First-principles data

Compound & Space group & Case & Functional & Result \\
\hline
(010)-oriented orthorhombic Ag$_3$AuS$_2$ surface & No. 72 & 19.0 Å thick film & DFT-LDA & electron affinity 4.2 eV \\
VMo$_4$Si$_3$ & - & (101) film, ~11 Å thick, indexed on the ordered crystal's axes, outermost Mo replaced by Nb & HSE & calculated band gap 0.0 eV \\